Computed values

| Crystal | System | Method | Remark | Minimum segregation energy over all sites, relative to an interstitial site in bulk Cu (negative if bound) [eV] |
|---|---|---|---|---|
| N at the Σ27(115)[1-10] STGB in fcc Cu | one segregated atom for every 1.00 nm² of boundary | DFT (r2SCAN) | this method missed its lab check | -0.63 |